Computed values

We ran rev-vdW-DF2 on an ordered monolayer of the thiol C11H24OS (R-SH → RS* + ½ H2, R = 11-hydroxyundecyl) on bare Cu(100) (4.51 molecules per nm², 2 per cell) (remark: not checked against measurements) and found that its work function of the bare surface is 4.81 eV.